Simulation summary

Calculations on Mg on Si's site in Ag2CdSiSe3S (Cm) with the study of a defect (r2SCAN+rVV10, along one configuration coordinate) yield a total Huang-Rhys (HR) factor of the defect centre of 167.1.
With the study of a defect (r2SCAN, along one configuration coordinate), we obtain for N on O's site in fergusonite LuNbO4 (C2/c) a total Huang-Rhys (HR) factor of the defect centre of 19.6 and a RT width of the acceptor PL band of 0.666 eV.
With the study of a defect (r2SCAN, along one configuration coordinate), we obtain for substitutional Li on the Mg site (LiMg) in zinc blende MgS a total Huang-Rhys (HR) factor of the defect centre of 27.2 and a RT width of the acceptor PL band of 0.533 eV.
With the study of a defect (r2SCAN, along one configuration coordinate), we obtain for Ge on As's site in BeZnSi2As4 (I-4) a total Huang-Rhys (HR) factor of the defect centre of 5.0 and a RT width of the acceptor PL band of 0.24 eV.
Calculations on substitutional Pb on the Bi site (PbBi) in Bi14WO24 (P1) with the study of a defect (r2SCAN, along one configuration coordinate) yield a total Huang-Rhys (HR) factor of the defect centre of 18.6 and a RT width of the acceptor PL band of 0.591 eV.
Calculations on substitutional N on the O site (NO) in CaZnOS (P63mc) with the study of a defect (r2SCAN, along one configuration coordinate) yield a total Huang-Rhys (HR) factor of the defect centre of 16.4 and a RT width of the acceptor PL band of 0.468 eV.
With the study of a defect (r2SCAN+rVV10, along one configuration coordinate), we obtain for substitutional Pd on the Ag site (PdAg) in Ag2HgGeSe3S (Cm) a total Huang-Rhys (HR) factor of the defect centre of 8.0 and a RT width of the acceptor PL band of 0.21 eV.
With the study of a defect (r2SCAN+rVV10, along one configuration coordinate), we obtain for substitutional Ge on the S site (GeS) in HgCd3S4 (P-43m) a total Huang-Rhys (HR) factor of the defect centre of 68.2.
With the study of a defect (r2SCAN, along one configuration coordinate), we obtain for substitutional Mg on the Sc site (MgSc) in Sc2O3 (R-3c) a total Huang-Rhys (HR) factor of the defect centre of 19.5 and a RT width of the acceptor PL band of 0.669 eV.
With the study of a defect (r2SCAN, along one configuration coordinate), we obtain for substitutional Nb on the Mo site (NbMo) in KLaMo2O8 (C2/c) a total Huang-Rhys (HR) factor of the defect centre of 23.6 and a RT width of the acceptor PL band of 0.693 eV.